formula & space group & system & measured & theory & remark & result \\
\hline
BaSc$_{2}$Al$_{2}$O$_{7}$ & #176 & at 4.5 gigapascals & - & DFT-PBEsol & - & cell volume per atom 13 Å³/atom \\
Na$_{3}$ClBr$_{2}$ & #164 & - & - & DFT-PBEsol & - & harmonic mean of the directional hole effective masses 1.082 m0; Voigt–Reuss–Hill shear modulus 13.03 GPa; aggregate Young's modulus Y (VRH) 32.83 GPa; single-crystal elastic constant C11 39.18 GPa; single-crystal elastic constant C12 13.30 GPa \\
Cs$_{4}$Ag$_{2}$PBi & #38 & - & - & MS0 & - & CBM effective mass 0.36 m0 \\
LuSc$_{2}$ZnN & #123 & - & - & DFT (r2SCAN) & - & wavenumber of the lowest-lying optical phonon at the Brillouin zone centre (negative if imaginary) 110.2 1/cm \\
ordered Ta$_{0.2}$Nb$_{0.8}$Ru & #10 & uniaxial strain ∥ [001]: +1.6% & - & vdW-DF-cx & - & density of states within about 0.2 eV of the Fermi energy 0.677 states/eV per atom \\
Sr$_{2}$Ca$_{2}$Sb$_{2}$S & #139 & - & - & WC & - & CBM effective mass 0.26 m0 \\
Ag$_{3}$SbTe$_{4}$ & #12 & - & - & r2SCAN-L & - & calculated band gap 0.0 eV \\
NaCl-type mercury(II) sulfide & - & - & HgS (phase not stated): bulk modulus 68.6 GPa & r2SCAN+D3(BJ) & - & bulk modulus K 82 GPa \\
AgPd$_{2}$Zn & #225 & initial space group: Fm-3m & - & hybrid DFT (HSE06) & - & bulk modulus K 134 GPa \\
MgAl$_{2}$GeN$_{4}$ & #121 & - & - & mBJ & - & calculated min. direct gap 4.718 eV \\
Co5PdFe2 & R3m & - & - & SevenNet-l3i5 (machine-learned potential) & - & cell volume per atom 12 Å³/atom \\
KNaBeGeCl$_{6}$ & #146 & - & - & DD-r2SCANH & - & calculated band gap 7.1 eV \\
ScIn$_{3}$C$_{3}$ & #194 & - & - & DFT-PBEsol & - & wavenumber of the lowest-lying optical phonon at the Brillouin zone centre (negative if imaginary) 50.78 1/cm \\
ordered Ga$_{0.875}$Al$_{0.125}$N & #8 & - & - & DFT (r2SCAN) & - & cell parameter a 21.40 Å; b-axis lattice constant 3.178 Å; c lattice constant 5.503 Å; mass density 5.758 g/cc; mean nearest-neighbour distance 1.933 Å; lattice parameter β (conventional cell) 104.9 deg \\
ScAsS4 & I-4 & - & - & DFT (r2SCAN) & - & CBM effective mass 1.02 m0 \\
C$_{32}$H$_{26}$N$_{2}$O$_{4}$ & #2 & - & - & vdW-DF3-opt2 & doubtful: the cell isn't fully relaxed & calculated min. direct gap 0.755 eV \\
V$_{3}$GeN & #63 & - & - & DFT-PBEsol & - & cell parameter a 2.990 Å; b-axis lattice constant 10.00 Å; c lattice constant 7.724 Å; mass density 6.884 g/cc; mean nearest-neighbour distance 2.089 Å \\
MoRh$_{3}$Al$_{2}$ & #123 & - & - & hybrid DFT (HSE06) & without LO-TO splitting & highest optical phonon frequency at Γ 396 1/cm \\
C4H12Br4CuN2 & C2/c & at 3 GPa & - & MS0 & - & calculated band gap 1.2 eV \\
TiBi$_{2}$AlO$_{6}$ & #146 & - & - & MACE-MPA-0 (machine-learned potential) & - & bulk modulus K 114 GPa \\
Ta$_{5}$Ru & #65 & - & - & hybrid DFT (HSE06) & - & density of states within about 0.2 eV of the Fermi energy 0.620 states/eV per atom \\
WCd$_{12}$ & #204 & - & - & MACE-MPA-0 (machine-learned potential) & - & wavenumber of the lowest-lying optical phonon at the Brillouin zone centre (negative if imaginary) 35.91 1/cm \\
Cs$_{2}$LiLuI$_{6}$ & #225 & - & - & DFT (r2SCAN) & - & cell volume per atom 42 Å³/atom \\
MgSc$_{3}$Pt$_{2}$ & #123 & - & - & hybrid DFT (HSE06) & - & calculated band gap 0.0 eV \\
Fe$_{2}$Rh$_{3}$Pt$_{2}$ & #12 & - & - & r2SCAN+rVV10 & not the ground state & total magnetic moment per atom 1.3 μB per atom \\
Sn$_{3}$Se$_{4}$ & #12 & biaxially strained by -3% in the (001) plane, cell otherwise fixed & - & DFT (r2SCAN) & - & mean nearest-neighbour distance 2.771 Å; shortest center-to-vertex distance in the Se coordination polyhedron 2.745 Å; d$_{max}$ from Se to its first coordination shell 2.990 Å \\
Nb$_{6}$FeBi$_{2}$ & #189 & - & - & DFT (r2SCAN) & - & cell parameter a 7.524 Å; c lattice constant 3.473 Å; mass density 10.05 g/cc; mean nearest-neighbour distance 2.705 Å; d$_{max}$ from Nb to its first coordination shell 3.473 Å \\
FeCoPtNi & P2/m & - & - & DFT-PBEsol & - & shortest center-to-vertex distance in the Co coordination polyhedron 2.539 Å; d$_{max}$ from Co to its first coordination shell 2.634 Å \\
Xe (xenon) & #225 & - & - & TASK & - & CBM effective mass 0.46 m0 \\
Ca$_{3}$SO$_{6}$ & #148 & - & - & DFT (r2SCAN) & - & bulk modulus K 142 GPa \\
Ga$_{4}$Al$_{3}$As$_{7}$ & #146 & at 4 gigapascals & - & hybrid DFT (HSE06) & - & cell volume per atom 22 Å³/atom \\
C$_{18}$H$_{15}$NO$_{2}$ & #4 & - & - & optB88-vdW & - & CBM effective mass 2.66 m0 \\